Computed values

According to HSE06, an O vacancy near the interface of ZrO2/SiO2 on Si(001) (2.7 Å on the a-SiO2 side of interface 3, the second one between SiO2 and ZrO2, at a site bonded to 1 Si + 1 Zr) (remark: one site in one model; this method missed its lab check) has an ε_vert(+1→0) − EV(Si) of 1.58 eV, a reorganization energy in the final charge state, q = +1 → 0 of 1.16 eV and a configuration coordinate displacement ΔQ for the +1/0 transition of 6.7 amu^½ Å.